CaAuAs (space group No. 129) / mBEEF / density of states N(E) averaged over approximately E_F ± 0.2 eV: 0.082 states/eV per atom / energy per atom referenced to the P-6m2 structure: 223.6 meV per atom
HfTiNbSn (space group No. 99), +1.6% biaxial strain in the (001) plane / PBEsol+SOC / density of states N(E) averaged over approximately E_F ± 0.2 eV: 0.728 states/eV per atom / average v_F: 3.389 10⁵ m/s / strain energy: 5.882 meV per atom / ⟨σ_∥⟩ (tension positive): 3.058 GPa